Calculated properties

Calculations on a pair made of a phosphorus dopant on a silicon site and a vanadium dopant on a silicon site in 4H-silicon carbide (P63mc, No. 186) (4H polytype, charge +1, spin 1/2, on the quasi-cubic site of Si and the quasi-cubic site of Si, about C1 symmetry, nucleus: Si with 4 C at 1.87 to 1.89 Å, 3.1 Å from the atom with the most spin) with DD-PBE0 on HSE06 geometries (remark: the isotropic part lacks core polarization) yield a ²⁹Si isotropic hf coupling (A_xx + A_yy + A_zz)/3 of -27.4 MHz and an anisotropic part b of the silicon-29 hyperfine interaction (where A∥ = a + 2b) of -2.06 MHz.